Simulation summary

Calculations on KSiF5·H2O in Cm, #8 with DD-r2SCANH yield an excess of the least direct gap over the band gap by DD-r2SCANH of 0.00 eV.
With DD-r2SCANH with spin-orbit coupling, we obtain for Li2Po in Fm-3m, #225 an excess of the least direct gap over the band gap by DD-r2SCANH of 0.03 eV.
With DD-r2SCANH, we obtain for merwinite (Ca3MgO8Si2) an excess of the least direct gap over the band gap by DD-r2SCANH of 0.04 eV.
With DD-r2SCANH with spin-orbit coupling, we obtain for AsKMg in P4/nmm, #129 an excess of the least direct gap over the band gap by DD-r2SCANH of 0.03 eV.